CH2C(C)CH2(ads) → CH2C(C)CH(ads) + H(ads) on the Ru(10-15) surface by harmonic transition-state theory on rev-vdW-DF2 (remark: this method missed its lab check on barriers) => log10 of the forward rate constant in s⁻¹ at 200 °C 1.8, log10 of the forward rate constant in s⁻¹ at 300 °C 3.8, log10 of the forward rate constant in s⁻¹ at 400 °C 5.3, log10 of the reverse reaction rate per site in s⁻¹ at unit coverages and 300 °C 7.6
tetragonal BaO3Ti, Zn replacing Ba (Zn_Ba), μi = μi(pure element) for every species by rev-vdW-DF2 with HSE06 band edges (remark: the perfect host is probably unstable at 0 K; not checked against measurements) => formation energy (EF = Eg/2) 5.28 eV, defect charge state q (EF at midgap) 0.00 e
B-doped 3C-SiC (F-43m) with 6.25% of the Si sites substituted (3.0×10²¹ cm⁻³), periodic charge-neutral doping, pristine r2SCAN lattice constants, SOC not included by DFT (r2SCAN) (remark: the same calculation in HSE06 missed its lab check) => calculated doped-minus-undoped band gap difference using the host-like band edges -0.002 eV
InGaZnO4 (amorphous, quench rate = 270 K/ps), O atom (bonded to 2 In and 2 Zn; 3.64 Å from the defect) at an O vacancy holding one H (charge -1; as H on metal; the missing O was bonded to 1 In, 1 Ga and 2 Zn; nearest metals Ga at 1.9 Å, In at 2.2 Å, Zn at 2.2 Å, Zn at 2.7 Å and Zn at 3.6 Å) by DFT (r2SCAN) (remark: such values missed their lab check; a learned potential made the glass; it may ionize in a larger cell; metals trap two of the electrons, and in HSE06 such forms are almost never as stable as charge +1) => ¹⁷O NMR quadrupolar coupling parameter C_Q -2.55 MHz, electric field gradient asymmetry parameter 0.79
elementary step NH3* + Cl* → NH2* + HCl* on β-Mo2N(001) with mixed Mo/N termination by harmonic transition-state theory on RPBE//rev-vdW-DF2 => log10 of the reverse reaction rate per site in s⁻¹ at unit coverages and 300 °C 11.4
CH3C(O)OOH + SiH2F2 reaction yielding CH3COOH + SiHF2(OH) in water, 1 M in pure H2O, no dissociation, no explicit solvent waters by r²SCAN-D4/SMD//B3LYP-D4 (remark: checked against only a few measurements) => reaction Gibbs energy ΔrG at 25 °C -446.1 kJ/mol
BaCuSb (#194), crystal structure from r2SCAN by PBEsol + Boltzmann transport with a constant mean free path (remark: the same calculation in r2SCAN missed its lab check; without dispersion, so weakly bound layers or chains may lie too far apart; it has a gap, or nearly one, in some functional, so may be no metal; the mean Hall coefficient's sign depends on the scattering that is assumed; so anisotropic that a polycrystal's value can lie far from the mean) => ordinary low-field Hall coefficient RH for B ∥ a at 295 K (negative for electrons) -63.0 ×10⁻¹⁰ m³/C, ordinary part of the weak-field Hall coefficient at 295 K for H//c (RH < 0 if electron-like) 32.5 ×10⁻¹⁰ m³/C, directionally averaged low-field Hall coefficient R0 at T = 295 K -31.2 ×10⁻¹⁰ m³/C
the gas-phase dissociation OsOF4 → OsF4 + O by PBE0-D3(BJ)//ωB97X-D3(BJ) (remark: not checked against measurements; a ground state's spin is unsure) => BDE(0 K) 4.59 eV